First-principles data

compound; system; functional; remark; segregation energy relative to bulk germanium [eV]; interface segregation energy with respect to a bulk-like site in TiGe2 [eV]; solute partitioning energy from germanium into TiGe2 [eV]
(010)-oriented TiGe2 contact on (001)-oriented germanium, with antimony substituted for germanium at the interface; areal density 1.24 × 10¹⁴ cm⁻²; hybrid DFT (HSE06); "the contact is strongly strained; the reference site may not be converged; an idealized interface; the same calculation in r2SCAN failed its lab check"; -1.15; -0.38; -0.78